Relaxed structures from a DFT study of the gas-phase protolysis Mo(OH)Cl4 + H2O → Mo(OH)2Cl3 + HCl

They can include metastable forms and fragments. Learned potentials proposed many of the starting structures.

The reactants' complex (4 Cl, 3 H, 1 Mo and 2 O atoms, doublet), relaxed in ωB97X-D3(BJ):
10
pbc="F F F"
Mo -0.338 -0.396 0.115
Cl -1.769 1.119 -0.867
Cl 1.52 -1.071 1.298
Cl 0.98 -0.324 -1.813
Cl -1.369 0.008 2.092
O -1.069 -1.957 -0.357
H -0.947 -2.528 -1.128
O 0.742 1.57 0.463
H 1.698 1.409 0.473
H 0.551 2.17 -0.275
